Calculated properties

Within detailed balance with unit sticking on optB88-vdW//rev-vdW-DF2, CH3CH(CH3)OH adsorbed on Mo(110) (remark: the same calculation in rev-vdW-DF2 missed its lab check on binding energies) is found to have a log10 of the desorption rate constant in s⁻¹ (200 °C) of 5.9, a log10 of the desorption rate constant in s⁻¹ (300 °C) of 7.8 and a log10 of the desorption rate constant in s⁻¹ (400 °C) of 9.1. Pt on Si's site in Si2ON2 (Cmc21) was studied in hybrid DFT (HSE06) (remark: spin-orbit coupling matters here, and is left out; less sure for a partly filled d or f shell; the host's gap may be too narrow), where its transition level above valence band (-2/-3) equals 4.58 eV, its transition level below conduction band (-2/-3) equals 2.02 eV, its transition level above valence band (-3/-4) equals 5.60 eV and its transition level below conduction band (-3/-4) equals 1.00 eV. the gas-phase silylation SiCl4 + SiHCl3 → Si2Cl6 + HCl was studied in PBE0-D3(BJ)//ωB97X-D3(BJ) (remark: not checked against measurements), where its activation enthalpy at 298 K (from separated reactants, singlet path) equals 265.5 kJ/mol. Within DFT (LDA), wurtzite AlN with Mg on 8.33% of the cation sites and Zr on 8.33% of the cation sites ((0001) film at -2% biaxial strain, one quasi-random Al40Mg4Zr4N48 cell, single domain) (remark: the same calculation in r2SCAN+rVV10 missed its lab check) is found to have a piezoelectric constant d33,f of a clamped film (along its normal) of 4.73 pm/V. CHCHC(CHC)CHCH adsorbed on Ni(111) was studied in rev-vdW-DF2, where its shortest bond from adsorbate C to surface Ni equals 1.80 Å and its longest C-C bond length within the adsorbate equals 1.46 Å. the Fe_Ti–V_O defect complex at the 180° (100) domain wall in tetragonal PbTiO3 (with a and b clamped to SrTiO3, charge +1, defect at (0.5, 0.5, 0.5) and (0.5, 0, 0.5) of the non-polar parent's cell, one defect per 65 Å² of wall) was studied in r2SCAN+rVV10, where its shortest bond of Fe (at its best place at the wall) equals 1.88 Å, its Bader charge of Fe (at its best place at the wall) equals 1.77 e, its magnetic moment of Fe (at its best place at the wall) equals 4.00 μB, its shortest bond of Fe (in its preferred domain) equals 1.84 Å, its Bader charge of Fe (in its preferred domain) equals 1.76 e and its magnetic moment of Fe (in its preferred domain) equals 3.98 μB. bare TiN(111), ending in Ti was studied in rev-vdW-DF2, where its work function equals 4.71 eV. Within r2SCAN+rVV10, an unsupported 8-cation-layer (110) slab cleaved from ferroelectric o-Hf0.5Zr0.5O2 (Pca21) (polarization along the c axis, alternating Hf/Zr layers, coverage of 4 H2O per 37 Å² on each surface) (remark: not checked against measurements) is found to have a mean bond length of OH bound to 3 cations (at the surface) of 2.26 Å, a mean Bader charge of OH bound to 3 cations (at the surface) of -0.70 e, a mean Bader charge of H2O bound to no cations (at the surface) of 0.00 e, a mean bond length of H2O bound to 1 cation (at the surface) of 2.26 Å and a mean Bader charge of H2O bound to 1 cation (at the surface) of -0.01 e. A surface Pt atom (bonded to 9 Pt, and to 2 C of the adsorbate; 0.2 Å above the adsorbate-free surface's top heavy atom; one of 2 alike) beside the adsorbed product of the step RuCp2 → Ru(C5H5)* + C5H5* on bare Pt(111) (coverage 0.94 per nm²) was studied in RPBE ΔSCF on r2SCAN+rVV10 geometries (remark: its lab check passed, but had no case like this; the program warned about the relaxation's electronic state; the product may have lower forms), where its core-level Pt 4f7/2 binding energy (from the Fermi level, calibrated to one measured line) equals 71.60 eV and its core-level Pt 4f7/2 binding-energy shift (relative to the substrate's own line) equals 0.53 eV. Within r2SCAN+rVV10//rev-vdW-DF2, the surface reaction between RhCl(CO)2* and AlH2* giving Rh(CO)2* and AlH2Cl* on rhodium (111) (remark: this method puts whole depositions too far uphill; a bond is so stretched that an adsorbate may be little more than its pieces; the slab's lower magnetic state isn't used) is found to have a reaction energy (each species adsorbed separately) of -0.95 eV. Within ωB97M-V//ωB97X-D3(BJ), gaseous RhCp(CO)(OH2) (name: aqua(carbonyl)(cyclopentadienyl)rhodium) is found to have a Rh 4d share of the orbital emptied by vertical ionization of 48 %, a C 2p share of the orbital emptied by vertical ionization of 45 %, a O 2p share of the orbital emptied by vertical ionization of 5 % and a root-mean-square radius of the orbital emptied by vertical ionization of 1.9 Å. Within ωB97M(2)//PBE0-D3(BJ), the gas-phase reaction InF3(thf) → InF3 + THF (thf: tetrahydrofuran) (remark: this method missed its lab check) is found to have a bond dissociation enthalpy at 298 K of 128.7 kJ/mol. Within scalar-relativistic CCSD(T), an isolated pair of neutral Y and I atoms (lowest electronic state found, head-on collision, by centre-of-mass energy) (remark: not checked against measurements) is found to have a distance of closest approach (at 1 eV) of 2.099 Å, a distance of closest approach (at 3 eV) of 2.021 Å, a distance of closest approach (at 10 eV) of 1.844 Å, a distance of closest approach (at 30 eV) of 1.599 Å, a distance of closest approach (at 300 eV) of 0.967 Å and a distance of closest approach (at 1000 eV) of 0.705 Å. Within r2SCAN molecular dynamics, one impact of a neutral 25 eV He atom on adsorbate-free W(100) (normal incidence, impact parameters 1.19 Å to top-layer W and 1.11 Å to W at depth 1.5 Å, slab at 0 K, depth measured from the topmost host atom, positive inward) (remark: one trajectory, not a mean) is found to have a kinetic energy of the projectile (at 0.4 fs) of 24.96 eV, a kinetic energy of the projectile (at 2.2 fs) of 24.86 eV, a kinetic energy of the projectile (at 4.1 fs) of 24.61 eV, a kinetic energy of the projectile (at 6 fs) of 23.89 eV, a kinetic energy of the projectile (at 8 fs) of 20.25 eV and a kinetic energy of the projectile (at 10.2 fs) of 18.08 eV. the migration of the cyclo[CCHCHCHCH] ligand from Ir(cyclo[CCHCHCHCH])(cod)* onto the Ir(111) surface, leaving Ir(cod)* (cod: 1,5-cyclooctadiene) was studied in rev-vdW-DF2 (remark: this method puts whole depositions too far uphill), where its reaction energy (each species adsorbed separately) equals 0.53 eV. Within scalar-relativistic PBE0, an isolated pair of neutral Ge and Pt atoms (lowest electronic state found, classical scattering by the repulsive part of the potential, by centre-of-mass energy) (remark: not checked against measurements) is found to have a momentum-transfer cross section (at 100 eV) of 4.64 Å², a momentum-transfer cross section (at 300 eV) of 3.06 Å², a momentum-transfer cross section (at 1000 eV) of 1.73 Å² and a momentum-transfer cross section (at 3000 eV) of 0.968 Å². Within ωB97M-V//r2SCAN+rVV10, the reaction O-H* + MoO2Cl2 → O-MoO2Cl* + HCl at a full inhibitor layer of (dimethylamino)trimethylsilane (bound by SiMe3(NMe2) + H* → SiC3H9* + C2H7N; 2.5 per nm²) on α-cristobalite SiO2(101) slab terminated by single silanols at a coverage of 4.9 nm⁻² (simulation cell cross-section 1.63 nm²) (remark: not checked against measurements) is found to have a transition-state energy (relative to the separated reactants) of 0.59 eV, an activation barrier (from the adsorbed state) of 1.01 eV, a reaction energy (from the separated reactants to the adsorbed products) of 0.00 eV and a reaction energy (from the separated reactants to the separated products) of -0.03 eV. an isolated Ru atom on suspended defect-free single-layer 2H-WSe2, strained 6% biaxially in tension was studied in HSE06+rVV10 on r2SCAN+rVV10 geometries (remark: not checked against measurements), where its barrier to pass through the sheet from its deepest site equals 1.16 eV. SiH* → H* + Si* on F-precovered Ru(0001) (11.8 F/nm²) (cell cross-section 1.02 nm^2) was studied in harmonic transition-state theory on rev-vdW-DF2 (remark: this method missed its lab check on clean surfaces' barriers; an adsorbed state may be short-lived; only an estimate, as no saddle converged), where its log10 of the forward rate constant in s⁻¹ (200 °C) equals 5.8, its log10 of the forward rate constant in s⁻¹ (300 °C) equals 7.1 and its log10 of the forward rate constant in s⁻¹ (400 °C) equals 8.0. Within PBE0-D3(BJ), the gas-phase reaction BMe2(NEtMe) → BHMe2 + MeN=CHMe is found to have a magnitude of the transition state's imaginary frequency of 264 cm-1, a C-H distance in the transition state (breaking bond) of 1.914 Å, a B-N distance in the transition state (breaking bond) of 1.712 Å and a B-H distance in the transition state (forming bond) of 1.265 Å. Within ωB97X-D3(BJ), gaseous Co(SiCl3)⁺ (quartet, rearranged, cation of: (trichlorosilyl)cobalt) (remark: a ground state's spin is unsure) is found to have a Hirshfeld charge on the Co atom of 0.60 e and a Hirshfeld spin population on the Co atom of 2.57. A Ga atom (bonded to 4 O; 3.93 Å from the defect) at an O vacancy holding one H (charge +1; as H on metal; the missing O was bonded to 1 In, 1 Ga and 2 Zn; nearest metals Ga at 1.9 Å, In at 2.3 Å, Zn at 2.6 Å, Zn at 3.1 Å and In at 3.6 Å) in amorphous-phase InGaZnO4 was studied in DFT (r2SCAN) (remark: such values missed their lab check; a learned potential made the glass; includes a lasting rearrangement of the glass), where its quadrupole coupling C_Q of ⁷¹Ga equals 14.5 MHz and its field-gradient asymmetry η equals 0.16. N bound to the Al vacancy in TiAl3 (titanium trialuminide) (I4/mmm, no. 139) (energetically preferred site on the Al sublattice) was studied in RPBE on rescaled r2SCAN geometries (remark: not checked against measurements), where its log10 of the vacancies per host atom needed to trap half of the N (100 °C) equals -13.9, its log10 of the vacancies per host atom needed to trap half of the N (400 °C) equals -8.0 and its log10 of the vacancies per host atom needed to trap half of the N (800 °C) equals -5.3. Within r2SCAN+rVV10, the band of the antisymmetric Hf-O stretch of O bonded to three Hf (mixed with the antisymmetric Hf-O stretch of O bonded to two Hf; skeletal bend at Hf bonded to seven O; one mode per cell) at the reacting site before the step (O)2HfCl2* + H2O → (O)2HfCl(OH)* + HCl (earlier: HfCl4 binds at O-H and loses Cl as HCl, then the grafted group loses Cl as HCl to another O-H) on hydroxylated monoclinic HfO2(-111), with 2.3 terminal OH and 2.3 bridging OH per nm² (1.3 nm² cell) (remark: less sure, as it couples to atoms that were held) is found to have a share of the named motion in the band of 46 %.